Simulation summary

tausonite (TiSrO3), under biaxial strain of +0.8% in the (001) plane | GLLB-SC | computed direct band gap: 4.260 eV [measured: unstrained TiSrO3 (Pm-3m): smallest direct gap = 3.74 eV (photoelectrolysis quantum efficiency)]
PbSiC2 (P3m1) | PBE0 | computed electronic band gap: 1.78 eV
marcasite-type RuAs2 (No. 58), under biaxial strain of +2.4% in the (001) plane | GGA-PBEsol | maximum first-shell As–neighbour separation r_max: 2.559 Å | strain along the (001) plane normal: -1.170 %
Ti3MoS8 (P-6m2), +2.4% uniaxial strain along [11-20], other dimensions held | GFN1-xTB (tight binding) | average DOS within approximately ±0.4 eV of the Fermi level: 0.583 states/eV per atom | strain energy: 4.184 meV atom⁻¹ | uniaxial stress σ (positive in tension): 2.917 GPa
BaMn2SbBi (P3m1) | MACE-MPA-0 (machine-learned potential) | atomic volume: 30.9 Å³/atom
Au4Co2Fe (No. 166) | EAM (force field) | K0: 169 GPa
MnHgTe2 (No. 8) | WC | net spin moment: 0.00 μB/atom
NbTa2N3 (No. 174), under biaxial strain of -1% in the (10-10) plane | r²SCAN+rVV10 (remark: doubtful) | average DOS within approximately ±0.2 eV of the Fermi level: 0.090 states/eV per atom